Calculated properties

Calculations on a neutral Pt vacancy defect in tetragonal Al6PtSr [P4/mmm, No. 123] (32-atom cell) with rVV10 yield a density of electronic states g(E) within roughly 0.4 eV on either side of the Fermi level of 0.311 states/eV per atom. With DFT-HSE06, we obtain for In incorporated on the Sn sublattice in tetragonal Ge4Sn [I4_1/a, No. 88] (1 in 6) a density of electronic states g(E) within roughly 0.4 eV on either side of the Fermi level of 0.141 states/eV per atom. Calculations on As substituting for Ge (4-fold site) in Ti2IrGe2 [C2/m] (1 in 12) with DFT-PBEsol yield a density of electronic states g(E) within roughly 0.4 eV on either side of the Fermi level of 0.660 states/eV per atom. With vdW-DF2, we obtain for Zn incorporated on the Ni sublattice (site 1 of 3) in monoclinic MgNi2O4 [C2/m, No. 12] (1 in 8) (remark: doubtful: the average over energy may be far from the value at the Fermi level itself, and can even change the other way) a density of electronic states g(E) within roughly 0.4 eV on either side of the Fermi level of 0.298 states/eV per atom.